First-principles data

## trigonal yttrium oxyfluoride, yttrium-site lanthanum, atoms exchanged with reservoirs of the pure elements
HSE06 results
remark: a hybrid suits this metal reservoir poorly; not checked against measurements
defect formation energy at mid-gap: 0.50 eV
favored charge state for the Fermi level at the gap center: 0.00 e
formation energy E_f of the defect with charge 0 for a Fermi level at the top of the valence band: 0.50 eV
formation energy E_f of the defect with charge -1 for a Fermi level at the top of the valence band: 6.66 eV

## diamond cubic Si (Fd-3m), Se on Si's site next to interstitial H, charge +1
r2SCAN results
remark: such values missed their lab check; one k-point can split like atoms by about 0.3 eV; the frozen core may make Si's shifts 10 to 20% too large
initial-state ΔBE(Si 2p) vs. defect-free crystal (single atom at r = 0.8 Å from defect center): 0.05 eV
Si 2p binding-energy shift from the defect-free crystal in the initial-state approximation (average of 3 atoms 2.5 Å from the defect center): 0.13 eV
Si 2p binding-energy shift from the defect-free crystal in the initial-state approximation (average of 3 atoms 3.9 Å from the defect center): 1.12 eV
Si 2p binding-energy shift from the defect-free crystal in the initial-state approximation (average of 3 atoms 4.0 Å from the defect center): 0.14 eV
Si 2p binding-energy shift from the defect-free crystal in the initial-state approximation (average of 5 atoms 4.5 Å from the defect center): 0.38 eV
Si 2p binding-energy shift from the defect-free crystal in the initial-state approximation (average of 3 atoms 4.6 Å from the defect center): 0.15 eV

## gaseous TiEtCl3, name: trichloro(ethyl)titanium
ωB97M-V without VV10//ωB97X-D3(BJ) results
remark: not checked against measurements
isotropic static electronic polarizability: 15.7 Å3

## amorphous In-Ga-Zn oxide (In:Ga:Zn = 1:3:6), Zn atom (bonded to 5 O; 2.84 Å from the defect) at interstitial H (charge +1; as a hydroxyl; nearest metals Zn at 2.2 Å, Zn at 2.4 Å, Zn at 2.4 Å, Ga at 2.6 Å and Zn at 2.8 Å)
LAK on r2SCAN geometries results
remark: such values missed their lab check; a learned potential made the glass; includes a lasting rearrangement of the glass
nuclear quadrupole coupling constant C_Q of ⁶⁷Zn: -21.6 MHz

## cubic LuAl2 (Fd-3m, No. 227), interstitial lutetium
RPBE + transition-state theory with r2SCAN vibrations results
remark: the same calculation in r2SCAN missed its lab check on diffusion in compounds; its lowest form is Lu on Al's site plus Al interstitial; a lower path may exist
log₁₀ of the defect's own diffusivity (cm²/s, not multiplied by defect concentration) at 300 °C: -18.1

## aqueous conversion of [Sb(C3H2O4)(OH)(H2O)] (seesaw, singlet, ligand bound by 2 carboxyl O) to [Sb(C3H2O4)(OH)] (trigonal pyramidal, singlet, ligand bound by 2 carboxyl O), balanced by liquid water; ligand, in any protonation state: malonate
r2SCAN-D4/SMD//B3LYP-D4 with no outer waters results
remark: not checked against measurements
standard free energy change ΔG° at 25 °C: 5.2 kJ/mol

## GaAs (F-43m) with Si on 1.56% of the Ga sites (3.4×10²⁰ cm⁻³), periodic array of neutral dopants, at the undoped r2SCAN lattice, no spin-orbit coupling
r2SCAN results
remark: not checked against measurements
no. of mobile electrons per dopant atom: 1

## Al2Cl6 on unpassivated, bare Cu(111), molecularly adsorbed at 1.14 per nm²
vdW-DF2 results
remark: partly dissociated, with a bond stretched by over 18%; at best metastable, as a reacted form is lower in r2SCAN+rVV10
shortest bond length between an Al atom of the adsorbate and an Cu atom of the surface: 2.69 angstrom

## conversion of HF and GeH2(SiH3)2 to GeHF(SiH3)2 and H2 in an aqueous medium, un-ionized molecules at 1 M in pure water, without explicit solvation
ωB97M-V/SMD//B3LYP-D4 results
remark: checked against only a few measurements; the continuum hydrates HF too weakly
Gibbs free energy change for the reaction at 25 °C: -20.9 kJ/mol
Eel(products) − Eel(reactants): -15.8 kJ/mol

## gas-phase proton-transfer reaction SiH3N(CH3)2 + HCOOH → SiH3OCHO + HN(CH3)2
ωB97M-V//ωB97X-D3(BJ) results
Eckart tunneling correction factor for the highest transition state at 100 °C: 1
Eckart tunneling correction factor for the highest transition state at 200 °C: 1
Eckart tunneling correction factor for the highest transition state at 300 °C: 1
Eckart tunneling correction factor for the highest transition state at 400 °C: 1

## methyl-terminated amorphous SiO2 with residual OH (2.8 Si-CH3 and 1.4 OH per nm²), a model of SiOCH, reaction O-H* + SiH2(NEt2)2 → O-SiH2(NEt2)* + HNEt2 (SiH2(NEt2)2 = bis(diethylamino)silane) at a full inhibitor layer of (dimethylamino)trimethylsilane (bound by SiMe3(NMe2) + H* → SiC3H9* + C2H7N; 0.7 per nm²), 1.45 nm² of surface per supercell
ωB97M-V//r2SCAN+rVV10 results
remark: not checked against measurements; one patch of a glass that a learned potential made; the slab may have a lower form
reaction energy from the separated reactants to the separated products: -0.42 eV

## gas-phase dissociation PdMe → Pd + CH3
B2GP-PLYP-D3(BJ)//ωB97X-D3(BJ) results
remark: not checked against measurements
D_0: 1.79 eV

## surface decomposition of CH3CH2CH2* to CH3CHCH2* + H* on the Al termination of RuAl(100)
harmonic transition-state theory on optB88-vdW//rev-vdW-DF2 results
remark: the same calculation in rev-vdW-DF2 missed its lab check on barriers
log10 k_fwd (s⁻¹) at 200 °C: 3.2
log10 k_fwd (s⁻¹) at 300 °C: 4.9
log10 k_fwd (s⁻¹) at 400 °C: 6.1
log10 of the reverse rate coefficient in s⁻¹ per surface site at 300 °C, for unit coverages of the reacting species: 7.4

## β-molybdenum disilicide, silicon-site selenium
DD-RSH-CAM results
Se–Mo nearest-neighbour bond length for charge +2: 2.55 angstrom
Se off-site displacement, q = +2: 0.01 angstrom

## gaseous TeO2F, name: fluorodioxotellurium
ωB97X-D3(BJ) results
shortest Te–O bond length (central atom to ligand): 1.761 angstrom
maximum Te–O distance (central atom to ligand): 1.924 angstrom
Te–F separation: 1.887 angstrom
smallest F–Te–O bond angle: 95 °
maximum bond angle θ(F-Te-O): 102 °
angle O-Te-O: 102 °

## Cu replacing Si at the (211) twin in C11b-structured WSi2, solute concentration at the boundary of 1 atom/0.85 nm²
PBEsol results
remark: not checked against measurements
impurity segregation energy at the most favourable site with respect to a substitutional lattice site in bulk WSi2 (negative = exothermic): -0.58 eV